First-principles data

Crystal & Space group & Case & Method & Result \\
\hline
Si3N4 & - & (0001) film, about 7 Å thick, with As for the outermost N & DFT (PBEsol) & calculated band gap 1.2 eV \\
MoWSe$_{3}$Te & #156 & neutral vacant Mo site (next to 6 Se), periodic cell with 36 atoms & PBE+D3(BJ) & mean outward shift of the defect site's first shell of neighbours 0.001 Å; largest shift of a host atom 0.048 Å \\